Calculated properties

tantalum(IV) telluride, two-dimensional structure | LDA | DOS near EF (about ±0.2 eV): 1.049 states/eV per atom | in-plane ⟨Y2D⟩: 63.20 N/m
Co2NiSi6 (space group I4/mmm), -1% (100) biaxial strain | optB88-vdW | DOS near EF (about ±0.2 eV): 0.246 states/eV per atom
Hf4C3N (space group R-3m) | WC | DOS near EF (about ±0.2 eV): 0.152 states/eV per atom
NiCu2Be (space group P4/mmm) | r²SCAN | DOS near EF (about ±0.2 eV): 0.266 states/eV per atom | mean Fermi speed: 6.818 10⁵ m/s
Cr2SbBi (space group P-6m2) | GGA-PBE | DOS near EF (about ±0.2 eV): 0.583 states/eV per atom | mean Fermi speed: 4.168 10⁵ m/s | spin polarization near EF: 50.47 % | maximum atom-resolved spin moment: 3.034 Bohr magnetons
HfWO4 (space group P4/mmm) | GGA-PBE | DOS near EF (about ±0.2 eV): 0.693 states/eV per atom
ordered InP0.75As0.25 (space group R-3m), -2.4% (10-10) biaxial strain | r²SCAN | DOS near EF (about ±0.2 eV): 0.438 states/eV per atom
AuCuSn2 (space group P-3m1), uniaxial strain ε = -1.5% along [1-100] | GGA-PBEsol | DOS near EF (about ±0.2 eV): 0.323 states/eV per atom | E_strained − E_unstrained: 0.641 meV per atom | tension-positive uniaxial stress: -0.775 GPa
double hexagonal close-packed elemental iron | r2SCAN+rVV10 (remark: doubtful) | DOS near EF (about ±0.2 eV): 1.573 states/eV per atom | mean Fermi speed: 2.906 10⁵ m/s
Rh6PbGe (space group P-6m2), +2.4% biaxial strain in the (0001) plane | GGA-PBEsol | DOS near EF (about ±0.2 eV): 0.928 states/eV per atom
Hf4WC5 (space group R-3m), +2.4% uniaxial strain along [0001], other dimensions held | GGA-PBE | DOS near EF (about ±0.2 eV): 0.188 states/eV per atom | E_strained − E_unstrained: 11.00 meV per atom | tension-positive uniaxial stress: 12.29 GPa
ordered Hf0.5Ti0.5B (space group Pmc21) | rSCAN | DOS near EF (about ±0.2 eV): 0.446 states/eV per atom